Ru [P63/mmc], S migration by the interstitial mechanism, at the highest saddle for diffusion within the (001) plane, S next to 7 Ru / DFT-r2SCAN / shortest sulfur-ruthenium distance 2.03 Å / d(S–nearest ideal Ru site) 1.50 Å / jump length λ of the sulfur atom 1.61 Å